zincite (ZnO), Au substituting for Zn, 1×10²⁰ cm⁻³ defects in the -1 charge state, Au displaced from the lattice site on relaxation, without phonon–carrier scattering by r2SCAN + T-matrix and Boltzmann transport (remark: this method missed its lab check on dopants that give free carriers; the defect's scattering is probably a little low) → mean defect scattering rate of 1.5 THz phonons 110 ns⁻¹, mean defect scattering rate of 2 THz phonons 120 ns⁻¹, mean defect scattering rate of 3 THz phonons 70 ns⁻¹, mean defect scattering rate of 4 THz phonons 67 ns⁻¹
cubic BAs (F-43m, cubic), Mo substituting for B, q = -1, defect density 1×10²⁰ cm⁻³, without phonon-carrier scattering by PBEsol (partly with r2SCAN force constants) + T-matrix and Boltzmann transport (remark: the same calculation in r2SCAN missed its lab check on dopants that give free carriers; from a small supercell, whose images affect the defect strongly) → mean defect scattering rate of 1.5 THz phonons 1.1 ns⁻¹, mean defect scattering rate of 2 THz phonons 5.7 ns⁻¹, mean defect scattering rate of 3 THz phonons 230 ns⁻¹, mean defect scattering rate of 4 THz phonons 110 ns⁻¹, mean defect scattering rate of 6 THz phonons 70 ns⁻¹, mean defect scattering rate of 8 THz phonons 39 ns⁻¹
C (Fd-3m), F on C's site, charge +2, 1 unpaired electron, no free-carrier scattering, 1e20 defects/cm³ by HSE06 (partly with r2SCAN force constants) + T-matrix and Boltzmann transport (remark: the same calculation in r2SCAN missed its lab check on dopants that give free carriers; leaves out scattering by the defect's spin or reorientation; from a small supercell, whose images affect the defect strongly) → mean defect scattering rate of 4 THz phonons 0.88 ns⁻¹, mean defect scattering rate of 6 THz phonons 7.9 ns⁻¹, mean defect scattering rate of 8 THz phonons 270 ns⁻¹, mean defect scattering rate of 12 THz phonons 130 ns⁻¹, mean defect scattering rate of 16 THz phonons 130 ns⁻¹, mean defect scattering rate of 24 THz phonons 120 ns⁻¹
zinc-blende SiC, Be substituting for C, neutral charge state, spin moment 2 μB, defect density 1×10²⁰ cm⁻³ by HSE06 (partly with r2SCAN force constants) + T-matrix and Boltzmann transport (remark: the same calculation in r2SCAN missed its lab check; leaves out scattering by the defect's spin or reorientation; from a small supercell, whose images affect the defect strongly) → mean defect scattering rate of 2 THz phonons 1.4 ns⁻¹, mean defect scattering rate of 3 THz phonons 12 ns⁻¹, mean defect scattering rate of 4 THz phonons 100 ns⁻¹, mean defect scattering rate of 6 THz phonons 280 ns⁻¹, mean defect scattering rate of 8 THz phonons 210 ns⁻¹, mean defect scattering rate of 12 THz phonons 130 ns⁻¹
diamond-cubic Ge (Fd-3m, cubic), substitutional Mo, neutral charge state, spin moment 2 μB, defect density 1×10²⁰ cm⁻³ by r2SCAN + T-matrix and Boltzmann transport (remark: this method missed its lab check; leaves out scattering by the defect's spin or reorientation) → mean defect scattering rate of 0.5 THz phonons 0.040 ns⁻¹, mean defect scattering rate of 1 THz phonons 0.74 ns⁻¹, mean defect scattering rate of 1.5 THz phonons 5.9 ns⁻¹, mean defect scattering rate of 2 THz phonons 83 ns⁻¹, mean defect scattering rate of 3 THz phonons 60 ns⁻¹, mean defect scattering rate of 4 THz phonons 9.8 ns⁻¹
β-Ga2O3 (C2/m), La on Ga's site, octahedral Ga site, neutral, 1e20 defects/cm³ by HSE06 (partly with r2SCAN force constants) + T-matrix and Boltzmann transport (remark: the same calculation in r2SCAN missed its lab check) → mean defect scattering rate of 1.5 THz phonons 180 ns⁻¹, mean defect scattering rate of 2 THz phonons 37 ns⁻¹, mean defect scattering rate of 3 THz phonons 120 ns⁻¹, mean defect scattering rate of 4 THz phonons 91 ns⁻¹, mean defect scattering rate of 6 THz phonons 89 ns⁻¹
bixbyite In2O3, Na substituting for In, In site with C2 symmetry, neutral charge state, defect concentration 1 × 10²⁰ cm⁻³ by r2SCAN + T-matrix and Boltzmann transport (remark: this method missed its lab check) → mean defect scattering rate of 0.5 THz phonons 0.11 ns⁻¹, mean defect scattering rate of 1 THz phonons 1.9 ns⁻¹, mean defect scattering rate of 1.5 THz phonons 11 ns⁻¹, mean defect scattering rate of 2 THz phonons 42 ns⁻¹, mean defect scattering rate of 3 THz phonons 69 ns⁻¹, mean defect scattering rate of 4 THz phonons 91 ns⁻¹
zinc-blende GaSb (F-43m), C on Ga's site, charge +1, no free-carrier scattering, 1e20 defects/cm³ by PBEsol (partly with r2SCAN force constants) + T-matrix and Boltzmann transport (remark: the same calculation in r2SCAN missed its lab check on dopants that give free carriers; the defect's scattering is probably a little low; the host's gap nearly or wholly closes in this functional; sensitive to a small gap between the defect's levels) → mean defect scattering rate of 0.5 THz phonons 0.032 ns⁻¹, mean defect scattering rate of 1 THz phonons 1.3 ns⁻¹, mean defect scattering rate of 1.5 THz phonons 33 ns⁻¹, mean defect scattering rate of 2 THz phonons 69 ns⁻¹, mean defect scattering rate of 3 THz phonons 3.6 ns⁻¹
corundum (Al2O3), As substituting for Al, 1×10²⁰ cm⁻³ defects in the -2 charge state, As displaced from the lattice site on relaxation, without phonon–carrier scattering by PBEsol (partly with r2SCAN force constants) + T-matrix and Boltzmann transport (remark: the same calculation in r2SCAN missed its lab check on dopants that give free carriers; the defect's scattering is probably a little low) → mean defect scattering rate of 2 THz phonons 3.5 ns⁻¹, mean defect scattering rate of 3 THz phonons 140 ns⁻¹, mean defect scattering rate of 4 THz phonons 130 ns⁻¹, mean defect scattering rate of 6 THz phonons 310 ns⁻¹, mean defect scattering rate of 8 THz phonons 220 ns⁻¹, mean defect scattering rate of 12 THz phonons 260 ns⁻¹
zinc-blende InP (F-43m, cubic), B interstitial defect, q = +1, defect density 1×10²⁰ cm⁻³, without phonon-carrier scattering by r2SCAN + T-matrix and Boltzmann transport (remark: this method missed its lab check on dopants that give free carriers; the defect's scattering is probably a little low) → mean defect scattering rate of 0.5 THz phonons 0.089 ns⁻¹, mean defect scattering rate of 1 THz phonons 4.5 ns⁻¹, mean defect scattering rate of 1.5 THz phonons 93 ns⁻¹, mean defect scattering rate of 2 THz phonons 49 ns⁻¹, mean defect scattering rate of 3 THz phonons 36 ns⁻¹
zinc-blende GaAs, La substituting for Ga, charge q = 0, with off-site relaxation of La, n_def = 1×10²⁰ cm⁻³ by HSE06 (partly with r2SCAN force constants) + T-matrix and Boltzmann transport (remark: the same calculation in r2SCAN missed its lab check; from a small supercell, whose images affect the defect strongly; rough, as an atom is too loosely held to be harmonic) → mean defect scattering rate of 0.5 THz phonons 0.54 ns⁻¹, mean defect scattering rate of 1 THz phonons 6.5 ns⁻¹, mean defect scattering rate of 1.5 THz phonons 130 ns⁻¹, mean defect scattering rate of 2 THz phonons 94 ns⁻¹, mean defect scattering rate of 3 THz phonons 71 ns⁻¹, mean defect scattering rate of 4 THz phonons 74 ns⁻¹
zinc-blende GeSi (F-43m), interstitial Zn, ordered model, neutral, 1e20 defects/cm³ by r2SCAN + T-matrix and Boltzmann transport (remark: this method missed its lab check; the real, disordered material conducts heat much less well) → mean defect scattering rate of 0.5 THz phonons 0.019 ns⁻¹, mean defect scattering rate of 1 THz phonons 0.41 ns⁻¹, mean defect scattering rate of 1.5 THz phonons 4.1 ns⁻¹, mean defect scattering rate of 2 THz phonons 71 ns⁻¹, mean defect scattering rate of 3 THz phonons 75 ns⁻¹, mean defect scattering rate of 4 THz phonons 58 ns⁻¹
rutile GeO2, P substituting for Ge, q = +1, defect density 1×10²⁰ cm⁻³, without phonon-carrier scattering by r2SCAN + T-matrix and Boltzmann transport (remark: this method missed its lab check on dopants that give free carriers; the defect's scattering is probably a little low) → mean defect scattering rate of 1.5 THz phonons 0.17 ns⁻¹, mean defect scattering rate of 2 THz phonons 0.55 ns⁻¹, mean defect scattering rate of 3 THz phonons 3.1 ns⁻¹, mean defect scattering rate of 4 THz phonons 13 ns⁻¹, mean defect scattering rate of 6 THz phonons 58 ns⁻¹, mean defect scattering rate of 8 THz phonons 81 ns⁻¹
cubic GaP, Mg substituting for Ga, q = -1, defect density 1×10²⁰ cm⁻³, without phonon-carrier scattering by PBEsol (partly with r2SCAN force constants) + T-matrix and Boltzmann transport (remark: the same calculation in r2SCAN missed its lab check on dopants that give free carriers; the defect's scattering is probably a little low) → mean defect scattering rate of 0.5 THz phonons 0.016 ns⁻¹, mean defect scattering rate of 1 THz phonons 0.26 ns⁻¹, mean defect scattering rate of 1.5 THz phonons 1.6 ns⁻¹, mean defect scattering rate of 2 THz phonons 9.1 ns⁻¹, mean defect scattering rate of 3 THz phonons 29 ns⁻¹
ZnInGaO4 (R3m), Ta on Ga's site, ordered model, charge +2, no free-carrier scattering, 1e20 defects/cm³ by PBEsol (partly with r2SCAN force constants) + T-matrix and Boltzmann transport (remark: the same calculation in r2SCAN missed its lab check on dopants that give free carriers; the defect's scattering is probably a little low; the real, disordered material conducts heat much less well) → mean defect scattering rate of 0.5 THz phonons 0.031 ns⁻¹, mean defect scattering rate of 1 THz phonons 0.55 ns⁻¹, mean defect scattering rate of 1.5 THz phonons 3.7 ns⁻¹, mean defect scattering rate of 2 THz phonons 21 ns⁻¹, mean defect scattering rate of 3 THz phonons 54 ns⁻¹, mean defect scattering rate of 4 THz phonons 58 ns⁻¹
periclase (MgO), Ce substituting for Mg, q = +2, defect density 1×10²⁰ cm⁻³, without phonon-carrier scattering by r2SCAN + T-matrix and Boltzmann transport (remark: this method missed its lab check on dopants that give free carriers; the defect's scattering is probably a little low) → mean defect scattering rate of 2 THz phonons 2.9 ns⁻¹, mean defect scattering rate of 3 THz phonons 32 ns⁻¹, mean defect scattering rate of 4 THz phonons 390 ns⁻¹, mean defect scattering rate of 6 THz phonons 120 ns⁻¹, mean defect scattering rate of 8 THz phonons 150 ns⁻¹, mean defect scattering rate of 12 THz phonons 230 ns⁻¹
diamond cubic Si, substitutional Be, q = -2, defect density 1×10²⁰ cm⁻³, without phonon-carrier scattering by r2SCAN + T-matrix and Boltzmann transport (remark: this method missed its lab check on dopants that give free carriers) → mean defect scattering rate of 1 THz phonons 0.030 ns⁻¹, mean defect scattering rate of 1.5 THz phonons 0.15 ns⁻¹, mean defect scattering rate of 2 THz phonons 0.49 ns⁻¹, mean defect scattering rate of 3 THz phonons 3.1 ns⁻¹, mean defect scattering rate of 4 THz phonons 13 ns⁻¹, mean defect scattering rate of 6 THz phonons 23 ns⁻¹
zinc-blende AlAs, As vacancy, q = +3, defect density 1×10²⁰ cm⁻³, without phonon-carrier scattering by HSE06 (partly with r2SCAN force constants) + T-matrix and Boltzmann transport (remark: the same calculation in r2SCAN missed its lab check on dopants that give free carriers; the defect's scattering is probably a little low; a lower structure may have been missed; this charge state may not be the stable one) → mean defect scattering rate of 0.5 THz phonons 0.17 ns⁻¹, mean defect scattering rate of 1 THz phonons 3.1 ns⁻¹, mean defect scattering rate of 1.5 THz phonons 20 ns⁻¹, mean defect scattering rate of 2 THz phonons 95 ns⁻¹, mean defect scattering rate of 3 THz phonons 140 ns⁻¹, mean defect scattering rate of 4 THz phonons 140 ns⁻¹
wurtzite AlN, Se substituting for N, q = +1, defect density 1×10²⁰ cm⁻³, without phonon-carrier scattering by HSE06 (partly with r2SCAN force constants) + T-matrix and Boltzmann transport (remark: the same calculation in r2SCAN missed its lab check on dopants that give free carriers; the defect's scattering is probably a little low) → mean defect scattering rate of 2 THz phonons 1.4 ns⁻¹, mean defect scattering rate of 3 THz phonons 22 ns⁻¹, mean defect scattering rate of 4 THz phonons 330 ns⁻¹, mean defect scattering rate of 6 THz phonons 98 ns⁻¹, mean defect scattering rate of 8 THz phonons 120 ns⁻¹, mean defect scattering rate of 12 THz phonons 140 ns⁻¹
monoclinic HfO2, Sc substituting for Hf, q = -1, defect density 1×10²⁰ cm⁻³, without phonon-carrier scattering by PBEsol (partly with r2SCAN force constants) + T-matrix and Boltzmann transport (remark: the same calculation in r2SCAN missed its lab check on dopants that give free carriers; the defect's scattering is probably a little low; the host's anharmonic force constants fit less well than usual) → mean defect scattering rate of 1.5 THz phonons 0.80 ns⁻¹, mean defect scattering rate of 2 THz phonons 2.4 ns⁻¹, mean defect scattering rate of 3 THz phonons 14 ns⁻¹, mean defect scattering rate of 4 THz phonons 43 ns⁻¹, mean defect scattering rate of 6 THz phonons 54 ns⁻¹, mean defect scattering rate of 8 THz phonons 51 ns⁻¹
wurtzite GaN (P63mc), interstitial B, charge +3, no free-carrier scattering, 1e20 defects/cm³ by HSE06 (partly with r2SCAN force constants) + T-matrix and Boltzmann transport (remark: the same calculation in r2SCAN missed its lab check on dopants that give free carriers; the defect's scattering is probably a little low; from a small supercell, whose images affect the defect strongly) → mean defect scattering rate of 1 THz phonons 0.49 ns⁻¹, mean defect scattering rate of 1.5 THz phonons 4.9 ns⁻¹, mean defect scattering rate of 2 THz phonons 79 ns⁻¹, mean defect scattering rate of 3 THz phonons 100 ns⁻¹, mean defect scattering rate of 4 THz phonons 93 ns⁻¹, mean defect scattering rate of 6 THz phonons 130 ns⁻¹
AlSb (F-43m), Ga on Al's site, neutral, 1e20 defects/cm³ by HSE06 (partly with r2SCAN force constants) + T-matrix and Boltzmann transport (remark: the same calculation in r2SCAN missed its lab check) → mean defect scattering rate of 0.5 THz phonons 0.0083 ns⁻¹, mean defect scattering rate of 1 THz phonons 0.20 ns⁻¹, mean defect scattering rate of 1.5 THz phonons 3.3 ns⁻¹, mean defect scattering rate of 2 THz phonons 16 ns⁻¹, mean defect scattering rate of 3 THz phonons 8.8 ns⁻¹
β-Si3N4 (P63/m, hexagonal), Mg interstitial defect, q = +2, defect density 1×10²⁰ cm⁻³, without phonon-carrier scattering by PBEsol (partly with r2SCAN force constants) + T-matrix and Boltzmann transport (remark: the same calculation in r2SCAN missed its lab check on dopants that give free carriers; the defect's scattering is probably a little low; this method makes the pure crystal's conductivity far too high; rough, as an atom is too loosely held to be harmonic) → mean defect scattering rate of 2 THz phonons 0.94 ns⁻¹, mean defect scattering rate of 3 THz phonons 29 ns⁻¹, mean defect scattering rate of 4 THz phonons 7.4 ns⁻¹, mean defect scattering rate of 6 THz phonons 40 ns⁻¹, mean defect scattering rate of 8 THz phonons 78 ns⁻¹, mean defect scattering rate of 12 THz phonons 43 ns⁻¹